{"compound": "tetragonal scheelite BiVO4", "expt.": "a = 5.147, c = 11.722 Å (tetragonal scheelite type); BiVO4 (pucherite, Pbcn): density 6.63 g/cm³ (calculated from unit cell, X-ray)", "method": "DFT-PBEsol", "unit-cell edge length a [Å]": 5.112, "length of lattice vector c [Å]": 11.57, "ρ [g/cm³]": 7.117, "avg. NN distance rNN [Å]": 1.843, "average nearest-neighbor distance around Bi (CN = 8) [Å]": 2.440}
{"compound": "Cd8SSe7", "space_group": "Pm", "system": "As substituting for Se (site 6 of 7), 7.14% As", "method": "DFT (LDA)", "unit-cell edge length a [Å]": 10.14, "cell length b [Å]": 4.182, "length of lattice vector c [Å]": 10.11, "mean dopant–neighbour distance over the 4 closest atoms [Å]": 2.553, "volume change per atom [%]": -0.211}
{"compound": "TiMoNH", "space_group": "#160", "method": "DFT-PBE", "unit-cell edge length a [Å]": 2.956, "length of lattice vector c [Å]": 14.87, "ρ [g/cm³]": 7.033, "avg. NN distance rNN [Å]": 2.092, "closest atom–atom distance [Å]": 2.073}
{"compound": "In2PSb", "space_group": "#166", "system": "substitutional Sn on the Sb site, 25% Sn", "method": "DFT-PBEsol", "unit-cell edge length a [Å]": 3.919, "length of lattice vector c [Å]": 21.52, "mean dopant–neighbour distance over the 6 closest atoms [Å]": 3.069, "volume change per atom [%]": 0.123}
{"compound": "hexagonal CsNiF3", "expt.": "a = 6.236, c = 5.225 Å (hexagonal, 298 K)", "method": "DFT-PBEsol", "unit-cell edge length a [Å]": 6.159, "length of lattice vector c [Å]": 5.202}
{"compound": "MnFe2Ni2", "space_group": "#107", "method": "DFT-PBE", "unit-cell edge length a [Å]": 2.478, "length of lattice vector c [Å]": 17.61}
{"compound": "BaZrAg2Sb4", "space_group": "#99", "system": "substitutional W on the Zr site, 1 in 4", "method": "DFT (LDA)", "unit-cell edge length a [Å]": 4.268, "length of lattice vector c [Å]": 10.78, "mean dopant–neighbour distance over the 12 closest atoms [Å]": 3.137, "volume change per atom [%]": -0.815}
{"compound": "PdPtTe2Se2", "space_group": "#156", "method": "DFT-PBEsol", "unit-cell edge length a [Å]": 3.910, "length of lattice vector c [Å]": 9.799}
{"compound": "CuGaS2", "space_group": "#156", "expt.": "CuGaS2 (chalcopyrite, I-42d): density 4.29 g/cm³", "method": "DFT-PBEsol", "unit-cell edge length a [Å]": 3.731, "length of lattice vector c [Å]": 6.137, "ρ [g/cm³]": 4.430}
{"compound": "Pb2ZrTiO6", "space_group": "Pmm2", "system": "Tl substituting for Pb, 1 in 8", "method": "DFT-PBEsol", "unit-cell edge length a [Å]": 4.003, "cell length b [Å]": 7.933, "length of lattice vector c [Å]": 4.271, "mean dopant–neighbour distance over the 8 closest atoms [Å]": 2.747, "volume change per atom [%]": -0.174}
{"compound": "RuAu4", "space_group": "#166", "system": "substitutional Pt on the Ru site, under +1.5% of biaxial strain in the (0001) plane ({111} on the underlying cubic axes), 25% Pt", "method": "DFT-PBE", "unit-cell edge length a [Å]": 2.916, "length of lattice vector c [Å]": 35.37, "mean dopant–neighbour distance over the 12 closest atoms [Å]": 2.873, "volume change per atom [%]": 0.197}
{"compound": "LaSi2NbO8", "space_group": "#119", "method": "DFT (r2SCAN)", "unit-cell edge length a [Å]": 6.889, "length of lattice vector c [Å]": 5.997}